First-principles data

Task: estimate the r2SCAN+rVV10 result for Sn5Co4Fe in P4/mmm (in the unit cell of FeCo4Ga5).
Answer: calculated band gap 0.00 eV

Q: What does PBEsol give for InPt2Cr in P4/mmm (ε_biax = +1.2% in the (001) plane)?
A: The volume is 16.0 Å³ per atom.

Task: estimate the SevenNet-l3i5 (machine-learned potential) result for Ni5Pt2Fe3 in P4/mmm.
Answer: shear modulus (Hill average) 72.09 GPa, Young's modulus (Hill average) 192.7 GPa, elastic constant C11 323.2 GPa, elastic constant C12 94.70 GPa, elastic constant C13 174.2 GPa and elastic constant C33 236.6 GPa

Task: estimate the HSE06 result for SrLiP in P63/mmc (on the lattice of SrLiAs).
Answer: calculated band gap 2.11 eV